Simulation summary

Sn2GeTe6, atomically thin sheet by DFT-PBE -> theoretical VBM–CBM gap 0.00 eV
rhombohedral CdZnTe2 (R3m) by DFT-PBEsol -> a 4.438 Å, cell length c 21.84 Å, volumetric mass density 5.791 g/cm³, average nearest-neighbor distance 2.677 Å, average nearest-neighbor distance around Te (CN = 4) 2.724 Å